First-principles data

VO₂, (100) film, about 11 Å thick, with Se for the outermost O; DFT (LDA) (remark: doubtful: the cells may be in different spin or electronic states, so their differences needn't come from the stated change); net magnetic moment 0.25 μB per atom
Fe3Co2 (space group Fmmm), (010) surface, 3.9 Å film; DFT-PBEsol; net magnetic moment 2.29 μB per atom
IrCo2Ni (space group Pmmm), (110) surface, 4.2 Å film; revPBE (remark: not the ground state); net magnetic moment 1.24 μB per atom
Ni(1 1 1) surface, 4.0 Å film; DFT-PBE; net magnetic moment 0.71 μB per atom